Rh<sub>2</sub>CrGa in Fm-3m; DFT (r2SCAN); shear modulus: 46.7 GPa; tensile modulus: 130 GPa; transverse contraction ratio: 0.39; calculated density: 9.98 g/cm³; bulk modulus (K): 207 GPa; universal anisotropy index (5G_V/G<sub>R</sub> + K<sub>V</sub>/K<sub>R</sub> − 6): 23
MnNi<sub>2</sub>Zn<sub>2</sub> in C2/m; DFT (r2SCAN); average QTAIM atomic volume of Mn: 11.1 Å³; average QTAIM atomic volume of Ni: 12.7 Å³; average QTAIM atomic volume of Zn: 12.1 Å³
K<sub>2</sub>ZnSi<sub>2</sub>O<sub>6</sub> in C222<sub>1</sub>; DFT (r2SCAN); single-crystal elastic constant C44: 31.3 GPa; single-crystal elastic constant C55: 42.4 GPa; single-crystal elastic constant C66: 27.6 GPa
cubic Cr<sub>3</sub>B<sub>7</sub>O<sub>13</sub>Br; r2SCAN+U; unsigned quadrupole coupling constant (QCC) of Br: 0.256 MHz; highest zero-field quadrupole resonance frequency of the Br nuclei: 0.128 MHz
BaPd4In4 in I4/m; DFT (r2SCAN); width of the hyperbolic region: 0.00 eV; mean imaginary dielectric constant ε₂ due to interband transitions at wavelengths of 800 to 2500 nm: 28
Ni<sub>3</sub>VSeS<sub>3</sub> in R3m; hybrid DFT (HSE06); theoretical E<sub>g</sub>: 1.4 eV
RbKBeBr<sub>4</sub> in P2<sub>1</sub>/m; r2SCAN+rVV10; Rb-site V<sub>zz</sub>: 1.17 ×10²¹ V/m²; Rb-site field-gradient asymmetry parameter: 0.04; unsigned quadrupole coupling constant (QCC) of Rb: 3.76 MHz; highest zero-field quadrupole resonance frequency of the Rb nuclei: 1.88 MHz; K-site V<sub>zz</sub>: -1.13 ×10²¹ V/m²; K-site field-gradient asymmetry parameter: 0.85
Ag<sub>5</sub>Al<sub>7</sub> in Pm; DFT (r2SCAN); mean atomic volume: 16 A^3/atom